chalcopyrite AlCuS<sub>2</sub> was studied in AMSET without the carriers' screening of phonons (r²SCAN's bands fitted to HSE06's, with spin-orbit coupling), where its relative contribution of polar optical phonons to hole scattering in the pure crystal at 600 K equals 98 %, its p-type power factor anisotropy at 600 K (AMSET, best-axis peak over worst-axis value at the same doping) equals 1.1, its (S²σ)_max for hole doping along the highest-PF axis (AMSET, T = 600 K) equals 17.3 μW/(cm K²), its hole conductivity σ<sub>p</sub> from AMSET (10¹⁹ holes/cm³, 600 K) equals 10 S/cm and its μ<sub>h</sub> (p = 10¹⁹ cm⁻³, 600 K, AMSET) equals 6 cm² V⁻¹ s⁻¹.

Within AMSET without the carriers' screening of phonons (r²SCAN's bands fitted to HSE06's, with spin-orbit coupling), Sr<sub>3</sub>IrC<sub>3</sub>N<sub>3</sub> [P6<sub>3</sub>/m] is found to have a relative contribution of polar optical phonons to hole scattering in the pure crystal at 600 K of 91 %, a p-type power factor anisotropy at 600 K (AMSET, best-axis peak over worst-axis value at the same doping) of 2.1, a (S²σ)_max for hole doping along the highest-PF axis (AMSET, T = 600 K) of 2.3 μW/(cm K²), a hole conductivity σ<sub>p</sub> from AMSET (10¹⁹ holes/cm³, 600 K) of 0.00 S/cm and a μ<sub>h</sub> (p = 10¹⁹ cm⁻³, 600 K, AMSET) of 0.0 cm² V⁻¹ s⁻¹.

Within AMSET without the carriers' screening of phonons (r²SCAN's bands fitted to HSE06's, with spin-orbit coupling), Si<sub>2</sub>BP [I-42d] is found to have a relative contribution of polar optical phonons to hole scattering in the pure crystal at 600 K of 73 %, a p-type power factor anisotropy at 600 K (AMSET, best-axis peak over worst-axis value at the same doping) of 1.0, a (S²σ)_max for hole doping along the highest-PF axis (AMSET, T = 600 K) of 63.2 μW/(cm K²), a hole conductivity σ<sub>p</sub> from AMSET (10¹⁹ holes/cm³, 600 K) of 153 S/cm and a μ<sub>h</sub> (p = 10¹⁹ cm⁻³, 600 K, AMSET) of 95 cm² V⁻¹ s⁻¹.

Within AMSET without the carriers' screening of phonons (r²SCAN's bands fitted to HSE06's, with spin-orbit coupling), ordered MgSe<sub>0.75</sub>S<sub>0.25</sub> [R3m] is found to have a relative contribution of polar optical phonons to hole scattering in the pure crystal at 600 K of 83 %, a p-type power factor anisotropy at 600 K (AMSET, best-axis peak over worst-axis value at the same doping) of 3.7, a (S²σ)_max for hole doping along the highest-PF axis (AMSET, T = 600 K) of 5.8 μW/(cm K²), a hole conductivity σ<sub>p</sub> from AMSET (10¹⁹ holes/cm³, 600 K) of 4 S/cm and a μ<sub>h</sub> (p = 10¹⁹ cm⁻³, 600 K, AMSET) of 2 cm² V⁻¹ s⁻¹.

MgZn3Te4 [I-42m] was studied in AMSET without the carriers' screening of phonons (r²SCAN's bands fitted to HSE06's, with spin-orbit coupling), where its relative contribution of polar optical phonons to hole scattering in the pure crystal at 600 K equals 93 %, its p-type power factor anisotropy at 600 K (AMSET, best-axis peak over worst-axis value at the same doping) equals 1.1, its (S²σ)_max for hole doping along the highest-PF axis (AMSET, T = 600 K) equals 13.2 μW/(cm K²), its hole conductivity σ<sub>p</sub> from AMSET (10¹⁹ holes/cm³, 600 K) equals 36 S/cm and its μ<sub>h</sub> (p = 10¹⁹ cm⁻³, 600 K, AMSET) equals 22 cm² V⁻¹ s⁻¹.

Within AMSET without the carriers' screening of phonons (r²SCAN's bands fitted to HSE06's, with spin-orbit coupling), ScY<sub>2</sub>N<sub>3</sub> [P-3m1] is found to have a relative contribution of polar optical phonons to hole scattering in the pure crystal at 600 K of 99 %, a p-type power factor anisotropy at 600 K (AMSET, best-axis peak over worst-axis value at the same doping) of 1.1, a (S²σ)_max for hole doping along the highest-PF axis (AMSET, T = 600 K) of 15.4 μW/(cm K²), a hole conductivity σ<sub>p</sub> from AMSET (10¹⁹ holes/cm³, 600 K) of 39 S/cm and a μ<sub>h</sub> (p = 10¹⁹ cm⁻³, 600 K, AMSET) of 24 cm² V⁻¹ s⁻¹.

Within AMSET without the carriers' screening of phonons (r²SCAN's bands fitted to HSE06's, with spin-orbit coupling), Nb<sub>8</sub>BaO<sub>14</sub> [Pbam] is found to have a relative contribution of polar optical phonons to hole scattering in the pure crystal at 600 K of 88 %, a p-type power factor anisotropy at 600 K (AMSET, best-axis peak over worst-axis value at the same doping) of 2.9, a (S²σ)_max for hole doping along the highest-PF axis (AMSET, T = 600 K) of 5.2 μW/(cm K²), a hole conductivity σ<sub>p</sub> from AMSET (10¹⁹ holes/cm³, 600 K) of 2 S/cm and a μ<sub>h</sub> (p = 10¹⁹ cm⁻³, 600 K, AMSET) of 1 cm² V⁻¹ s⁻¹.

Cd<sub>2</sub>CaS<sub>3</sub> [Imm2] was studied in AMSET without the carriers' screening of phonons (r²SCAN's bands fitted to HSE06's, with spin-orbit coupling), where its relative contribution of polar optical phonons to hole scattering in the pure crystal at 600 K equals 87 %, its p-type power factor anisotropy at 600 K (AMSET, best-axis peak over worst-axis value at the same doping) equals 2.7, its (S²σ)_max for hole doping along the highest-PF axis (AMSET, T = 600 K) equals 10.2 μW/(cm K²), its hole conductivity σ<sub>p</sub> from AMSET (10¹⁹ holes/cm³, 600 K) equals 3 S/cm and its μ<sub>h</sub> (p = 10¹⁹ cm⁻³, 600 K, AMSET) equals 2 cm² V⁻¹ s⁻¹.

Pd<sub>3</sub>K<sub>2</sub>Se<sub>4</sub> [Fddd] was studied in AMSET without the carriers' screening of phonons (r²SCAN's bands fitted to HSE06's, with spin-orbit coupling), where its relative contribution of polar optical phonons to hole scattering in the pure crystal at 600 K equals 96 %, its p-type power factor anisotropy at 600 K (AMSET, best-axis peak over worst-axis value at the same doping) equals 26.9, its (S²σ)_max for hole doping along the highest-PF axis (AMSET, T = 600 K) equals 11.0 μW/(cm K²), its hole conductivity σ<sub>p</sub> from AMSET (10¹⁹ holes/cm³, 600 K) equals 7 S/cm and its μ<sub>h</sub> (p = 10¹⁹ cm⁻³, 600 K, AMSET) equals 4 cm² V⁻¹ s⁻¹.

Within AMSET without the carriers' screening of phonons (r²SCAN's bands fitted to HSE06's, with spin-orbit coupling), orthorhombic TaLaO<sub>4</sub> is found to have a relative contribution of polar optical phonons to hole scattering in the pure crystal at 600 K of 92 %, a p-type power factor anisotropy at 600 K (AMSET, best-axis peak over worst-axis value at the same doping) of 4.4, a (S²σ)_max for hole doping along the highest-PF axis (AMSET, T = 600 K) of 5.6 μW/(cm K²), a hole conductivity σ<sub>p</sub> from AMSET (10¹⁹ holes/cm³, 600 K) of 1 S/cm and a μ<sub>h</sub> (p = 10¹⁹ cm⁻³, 600 K, AMSET) of 1 cm² V⁻¹ s⁻¹.

Within AMSET without the carriers' screening of phonons (r²SCAN's bands fitted to HSE06's, with spin-orbit coupling), CaPb2O3 [Pnma] is found to have a relative contribution of polar optical phonons to hole scattering in the pure crystal at 600 K of 94 %, a p-type power factor anisotropy at 600 K (AMSET, best-axis peak over worst-axis value at the same doping) of 58.2, a (S²σ)_max for hole doping along the highest-PF axis (AMSET, T = 600 K) of 5.6 μW/(cm K²), a hole conductivity σ<sub>p</sub> from AMSET (10¹⁹ holes/cm³, 600 K) of 2 S/cm and a μ<sub>h</sub> (p = 10¹⁹ cm⁻³, 600 K, AMSET) of 1 cm² V⁻¹ s⁻¹.

AlCuTe<sub>2</sub> [I-42d] was studied in AMSET without the carriers' screening of phonons (r²SCAN's bands fitted to HSE06's, with spin-orbit coupling), where its relative contribution of polar optical phonons to hole scattering in the pure crystal at 600 K equals 93 %, its p-type power factor anisotropy at 600 K (AMSET, best-axis peak over worst-axis value at the same doping) equals 1.1, its (S²σ)_max for hole doping along the highest-PF axis (AMSET, T = 600 K) equals 25.0 μW/(cm K²), its hole conductivity σ<sub>p</sub> from AMSET (10¹⁹ holes/cm³, 600 K) equals 78 S/cm and its μ<sub>h</sub> (p = 10¹⁹ cm⁻³, 600 K, AMSET) equals 49 cm² V⁻¹ s⁻¹.

Zn<sub>2</sub>MgS<sub>3</sub> [Cmc2<sub>1</sub>] was studied in AMSET without the carriers' screening of phonons (r²SCAN's bands fitted to HSE06's, with spin-orbit coupling), where its relative contribution of polar optical phonons to hole scattering in the pure crystal at 600 K equals 95 %, its p-type power factor anisotropy at 600 K (AMSET, best-axis peak over worst-axis value at the same doping) equals 1.2, its (S²σ)_max for hole doping along the highest-PF axis (AMSET, T = 600 K) equals 11.4 μW/(cm K²), its hole conductivity σ<sub>p</sub> from AMSET (10¹⁹ holes/cm³, 600 K) equals 6 S/cm and its μ<sub>h</sub> (p = 10¹⁹ cm⁻³, 600 K, AMSET) equals 4 cm² V⁻¹ s⁻¹.

Within AMSET without the carriers' screening of phonons (r²SCAN's bands fitted to HSE06's, with spin-orbit coupling), ZnBiO<sub>3</sub> [R3] is found to have a relative contribution of polar optical phonons to hole scattering in the pure crystal at 600 K of 95 %, a p-type power factor anisotropy at 600 K (AMSET, best-axis peak over worst-axis value at the same doping) of 1.5, a (S²σ)_max for hole doping along the highest-PF axis (AMSET, T = 600 K) of 4.3 μW/(cm K²), a hole conductivity σ<sub>p</sub> from AMSET (10¹⁹ holes/cm³, 600 K) of 2 S/cm and a μ<sub>h</sub> (p = 10¹⁹ cm⁻³, 600 K, AMSET) of 1 cm² V⁻¹ s⁻¹.

Within AMSET without the carriers' screening of phonons (r²SCAN's bands fitted to HSE06's, with spin-orbit coupling), InBiSe<sub>3</sub> [R3m] is found to have a relative contribution of polar optical phonons to hole scattering in the pure crystal at 600 K of 88 %, a p-type power factor anisotropy at 600 K (AMSET, best-axis peak over worst-axis value at the same doping) of 2.6, a (S²σ)_max for hole doping along the highest-PF axis (AMSET, T = 600 K) of 8.5 μW/(cm K²), a hole conductivity σ<sub>p</sub> from AMSET (10¹⁹ holes/cm³, 600 K) of 30 S/cm and a μ<sub>h</sub> (p = 10¹⁹ cm⁻³, 600 K, AMSET) of 18 cm² V⁻¹ s⁻¹.

CdI2-type GeI<sub>2</sub> [P-3m1] was studied in AMSET without the carriers' screening of phonons (r²SCAN's bands fitted to HSE06's, with spin-orbit coupling), where its relative contribution of polar optical phonons to hole scattering in the pure crystal at 600 K equals 89 %, its p-type power factor anisotropy at 600 K (AMSET, best-axis peak over worst-axis value at the same doping) equals 2.1, its (S²σ)_max for hole doping along the highest-PF axis (AMSET, T = 600 K) equals 9.1 μW/(cm K²), its hole conductivity σ<sub>p</sub> from AMSET (10¹⁹ holes/cm³, 600 K) equals 5 S/cm and its μ<sub>h</sub> (p = 10¹⁹ cm⁻³, 600 K, AMSET) equals 3 cm² V⁻¹ s⁻¹.

Cu2MgSiTe4 [I-42m] was studied in AMSET without the carriers' screening of phonons (r²SCAN's bands fitted to HSE06's, with spin-orbit coupling), where its relative contribution of polar optical phonons to hole scattering in the pure crystal at 600 K equals 91 %, its p-type power factor anisotropy at 600 K (AMSET, best-axis peak over worst-axis value at the same doping) equals 1.1, its (S²σ)_max for hole doping along the highest-PF axis (AMSET, T = 600 K) equals 26.5 μW/(cm K²), its hole conductivity σ<sub>p</sub> from AMSET (10¹⁹ holes/cm³, 600 K) equals 103 S/cm and its μ<sub>h</sub> (p = 10¹⁹ cm⁻³, 600 K, AMSET) equals 64 cm² V⁻¹ s⁻¹.

wurtzite-stannite CdCu<sub>2</sub>SiSe<sub>4</sub> was studied in AMSET without the carriers' screening of phonons (r²SCAN's bands fitted to HSE06's, with spin-orbit coupling), where its relative contribution of polar optical phonons to hole scattering in the pure crystal at 600 K equals 96 %, its p-type power factor anisotropy at 600 K (AMSET, best-axis peak over worst-axis value at the same doping) equals 3.4, its (S²σ)_max for hole doping along the highest-PF axis (AMSET, T = 600 K) equals 17.5 μW/(cm K²), its hole conductivity σ<sub>p</sub> from AMSET (10¹⁹ holes/cm³, 600 K) equals 20 S/cm and its μ<sub>h</sub> (p = 10¹⁹ cm⁻³, 600 K, AMSET) equals 13 cm² V⁻¹ s⁻¹.

InMg<sub>2</sub>LiTe<sub>4</sub> [I-42m] was studied in AMSET without the carriers' screening of phonons (r²SCAN's bands fitted to HSE06's, with spin-orbit coupling), where its relative contribution of polar optical phonons to hole scattering in the pure crystal at 600 K equals 92 %, its p-type power factor anisotropy at 600 K (AMSET, best-axis peak over worst-axis value at the same doping) equals 1.0, its (S²σ)_max for hole doping along the highest-PF axis (AMSET, T = 600 K) equals 9.7 μW/(cm K²), its hole conductivity σ<sub>p</sub> from AMSET (10¹⁹ holes/cm³, 600 K) equals 17 S/cm and its μ<sub>h</sub> (p = 10¹⁹ cm⁻³, 600 K, AMSET) equals 11 cm² V⁻¹ s⁻¹.

Within AMSET without the carriers' screening of phonons (r²SCAN's bands fitted to HSE06's, with spin-orbit coupling), Si<sub>2</sub>TeSe<sub>2</sub> [Cc] is found to have a relative contribution of polar optical phonons to hole scattering in the pure crystal at 600 K of 74 %, a p-type power factor anisotropy at 600 K (AMSET, best-axis peak over worst-axis value at the same doping) of 7.3, a (S²σ)_max for hole doping along the highest-PF axis (AMSET, T = 600 K) of 10.0 μW/(cm K²), a hole conductivity σ<sub>p</sub> from AMSET (10¹⁹ holes/cm³, 600 K) of 8 S/cm and a μ<sub>h</sub> (p = 10¹⁹ cm⁻³, 600 K, AMSET) of 5 cm² V⁻¹ s⁻¹.

Within AMSET without the carriers' screening of phonons (r²SCAN's bands fitted to HSE06's, with spin-orbit coupling), CsTe<sub>4</sub>Se<sub>2</sub> [P1] is found to have a relative contribution of polar optical phonons to hole scattering in the pure crystal at 600 K of 91 %, a p-type power factor anisotropy at 600 K (AMSET, best-axis peak over worst-axis value at the same doping) of 1.8, a (S²σ)_max for hole doping along the highest-PF axis (AMSET, T = 600 K) of 1.6 μW/(cm K²), a hole conductivity σ<sub>p</sub> from AMSET (10¹⁹ holes/cm³, 600 K) of 2 S/cm and a μ<sub>h</sub> (p = 10¹⁹ cm⁻³, 600 K, AMSET) of 1 cm² V⁻¹ s⁻¹.

ZrGeO<sub>3</sub> [R-3] was studied in AMSET without the carriers' screening of phonons (r²SCAN's bands fitted to HSE06's, with spin-orbit coupling), where its relative contribution of polar optical phonons to hole scattering in the pure crystal at 600 K equals 100 %, its p-type power factor anisotropy at 600 K (AMSET, best-axis peak over worst-axis value at the same doping) equals 1.5, its (S²σ)_max for hole doping along the highest-PF axis (AMSET, T = 600 K) equals 2.3 μW/(cm K²), its hole conductivity σ<sub>p</sub> from AMSET (10¹⁹ holes/cm³, 600 K) equals 13 S/cm and its μ<sub>h</sub> (p = 10¹⁹ cm⁻³, 600 K, AMSET) equals 8 cm² V⁻¹ s⁻¹.

Within AMSET without the carriers' screening of phonons (r²SCAN's bands fitted to HSE06's, with spin-orbit coupling), BeCu<sub>2</sub>GeS<sub>4</sub> [I-42m] is found to have a relative contribution of polar optical phonons to hole scattering in the pure crystal at 600 K of 97 %, a p-type power factor anisotropy at 600 K (AMSET, best-axis peak over worst-axis value at the same doping) of 1.2, a (S²σ)_max for hole doping along the highest-PF axis (AMSET, T = 600 K) of 18.6 μW/(cm K²), a hole conductivity σ<sub>p</sub> from AMSET (10¹⁹ holes/cm³, 600 K) of 34 S/cm and a μ<sub>h</sub> (p = 10¹⁹ cm⁻³, 600 K, AMSET) of 21 cm² V⁻¹ s⁻¹.

Within AMSET without the carriers' screening of phonons (r²SCAN's bands fitted to HSE06's, with spin-orbit coupling), YNbNi2Sn2 [R3m] is found to have a relative contribution of polar optical phonons to hole scattering in the pure crystal at 600 K of 82 %, a p-type power factor anisotropy at 600 K (AMSET, best-axis peak over worst-axis value at the same doping) of 5.2, a (S²σ)_max for hole doping along the highest-PF axis (AMSET, T = 600 K) of 69.9 μW/(cm K²), a hole conductivity σ<sub>p</sub> from AMSET (10¹⁹ holes/cm³, 600 K) of 39 S/cm and a μ<sub>h</sub> (p = 10¹⁹ cm⁻³, 600 K, AMSET) of 24 cm² V⁻¹ s⁻¹.

SnCa<sub>3</sub>Se<sub>4</sub> [P4/mmm] was studied in AMSET without the carriers' screening of phonons (r²SCAN's bands fitted to HSE06's, with spin-orbit coupling), where its relative contribution of polar optical phonons to hole scattering in the pure crystal at 600 K equals 98 %, its p-type power factor anisotropy at 600 K (AMSET, best-axis peak over worst-axis value at the same doping) equals 1000, its (S²σ)_max for hole doping along the highest-PF axis (AMSET, T = 600 K) equals 11.4 μW/(cm K²), its hole conductivity σ<sub>p</sub> from AMSET (10¹⁹ holes/cm³, 600 K) equals 95 S/cm and its μ<sub>h</sub> (p = 10¹⁹ cm⁻³, 600 K, AMSET) equals 60 cm² V⁻¹ s⁻¹.

AgGaO2 [Pna21] was studied in AMSET without the carriers' screening of phonons (r²SCAN's bands fitted to HSE06's, with spin-orbit coupling), where its relative contribution of polar optical phonons to hole scattering in the pure crystal at 600 K equals 71 %, its p-type power factor anisotropy at 600 K (AMSET, best-axis peak over worst-axis value at the same doping) equals 2.8, its (S²σ)_max for hole doping along the highest-PF axis (AMSET, T = 600 K) equals 2.1 μW/(cm K²), its hole conductivity σ<sub>p</sub> from AMSET (10¹⁹ holes/cm³, 600 K) equals 0.00 S/cm and its μ<sub>h</sub> (p = 10¹⁹ cm⁻³, 600 K, AMSET) equals 0.0 cm² V⁻¹ s⁻¹.

SrLi<sub>2</sub>SiTe<sub>4</sub> [I-42m] was studied in AMSET without the carriers' screening of phonons (r²SCAN's bands fitted to HSE06's, with spin-orbit coupling), where its relative contribution of polar optical phonons to hole scattering in the pure crystal at 600 K equals 99 %, its p-type power factor anisotropy at 600 K (AMSET, best-axis peak over worst-axis value at the same doping) equals 1.9, its (S²σ)_max for hole doping along the highest-PF axis (AMSET, T = 600 K) equals 3.9 μW/(cm K²), its hole conductivity σ<sub>p</sub> from AMSET (10¹⁹ holes/cm³, 600 K) equals 22 S/cm and its μ<sub>h</sub> (p = 10¹⁹ cm⁻³, 600 K, AMSET) equals 14 cm² V⁻¹ s⁻¹.

NiMgLa<sub>2</sub>O<sub>6</sub> [R-3] was studied in AMSET without the carriers' screening of phonons (r²SCAN's bands fitted to HSE06's, with spin-orbit coupling), where its relative contribution of polar optical phonons to hole scattering in the pure crystal at 600 K equals 99 %, its p-type power factor anisotropy at 600 K (AMSET, best-axis peak over worst-axis value at the same doping) equals 1.5, its (S²σ)_max for hole doping along the highest-PF axis (AMSET, T = 600 K) equals 5.6 μW/(cm K²), its hole conductivity σ<sub>p</sub> from AMSET (10¹⁹ holes/cm³, 600 K) equals 2 S/cm and its μ<sub>h</sub> (p = 10¹⁹ cm⁻³, 600 K, AMSET) equals 1 cm² V⁻¹ s⁻¹.

Ga<sub>2</sub>Mg<sub>2</sub>Te<sub>2</sub>S<sub>3</sub> [P-3m1] was studied in AMSET without the carriers' screening of phonons (r²SCAN's bands fitted to HSE06's, with spin-orbit coupling), where its relative contribution of polar optical phonons to hole scattering in the pure crystal at 600 K equals 98 %, its p-type power factor anisotropy at 600 K (AMSET, best-axis peak over worst-axis value at the same doping) equals 715.5, its (S²σ)_max for hole doping along the highest-PF axis (AMSET, T = 600 K) equals 8.0 μW/(cm K²), its hole conductivity σ<sub>p</sub> from AMSET (10¹⁹ holes/cm³, 600 K) equals 40 S/cm and its μ<sub>h</sub> (p = 10¹⁹ cm⁻³, 600 K, AMSET) equals 25 cm² V⁻¹ s⁻¹.

Within AMSET without the carriers' screening of phonons (r²SCAN's bands fitted to HSE06's, with spin-orbit coupling), Sr4Bi2O [I4mm] is found to have a relative contribution of polar optical phonons to hole scattering in the pure crystal at 600 K of 95 %, a p-type power factor anisotropy at 600 K (AMSET, best-axis peak over worst-axis value at the same doping) of 2.1, a (S²σ)_max for hole doping along the highest-PF axis (AMSET, T = 600 K) of 6.6 μW/(cm K²), a hole conductivity σ<sub>p</sub> from AMSET (10¹⁹ holes/cm³, 600 K) of 32 S/cm and a μ<sub>h</sub> (p = 10¹⁹ cm⁻³, 600 K, AMSET) of 20 cm² V⁻¹ s⁻¹.

Lu<sub>2</sub>Se<sub>2</sub>S [Immm] was studied in AMSET without the carriers' screening of phonons (r²SCAN's bands fitted to HSE06's, with spin-orbit coupling), where its relative contribution of polar optical phonons to hole scattering in the pure crystal at 600 K equals 99 %, its p-type power factor anisotropy at 600 K (AMSET, best-axis peak over worst-axis value at the same doping) equals 1.5, its (S²σ)_max for hole doping along the highest-PF axis (AMSET, T = 600 K) equals 4.5 μW/(cm K²), its hole conductivity σ<sub>p</sub> from AMSET (10¹⁹ holes/cm³, 600 K) equals 24 S/cm and its μ<sub>h</sub> (p = 10¹⁹ cm⁻³, 600 K, AMSET) equals 15 cm² V⁻¹ s⁻¹.

Mg3HgSe4 [P-43m] was studied in AMSET without the carriers' screening of phonons (r²SCAN's bands fitted to HSE06's, with spin-orbit coupling), where its relative contribution of polar optical phonons to hole scattering in the pure crystal at 600 K equals 94 %, its p-type power factor anisotropy at 600 K (AMSET, best-axis peak over worst-axis value at the same doping) equals 1.0, its (S²σ)_max for hole doping along the highest-PF axis (AMSET, T = 600 K) equals 6.4 μW/(cm K²), its hole conductivity σ<sub>p</sub> from AMSET (10¹⁹ holes/cm³, 600 K) equals 6 S/cm and its μ<sub>h</sub> (p = 10¹⁹ cm⁻³, 600 K, AMSET) equals 4 cm² V⁻¹ s⁻¹.